First-principles data

| Crystal | Case | Functional | Remark | Log10 of the rate constant of crossing the barrier in s⁻¹ (from the adsorbed state, 100 °C) | Log10 of the rate constant of crossing the barrier in s⁻¹ (from the adsorbed state, 200 °C) | Log10 of the rate constant of crossing the barrier in s⁻¹ (from the adsorbed state, 300 °C) | Log10 of the rate constant of crossing the barrier in s⁻¹ (from the adsorbed state, 400 °C) |
|---|---|---|---|---|---|---|---|
| α-cristobalite SiO2(101) with a single-silanol density of 4.9 nm⁻² | reaction O-AlMe2* + iPrOH → O-AlMe(OiPr)* + CH4 (co-reactant's ligand exchange; following O-H* + AlMe3 → O-AlMe2* + CH4; the grafted Al is bonded to one O and one OH of the surface), lateral cell size 1.63 nm² | transition-state theory on HSE06-D3(BJ)//r2SCAN+rVV10 with a ωB97M-V cluster correction | r2SCAN+rVV10 missed its lab check on barriers | 0.4 | 3.1 | 4.8 | 6.0 |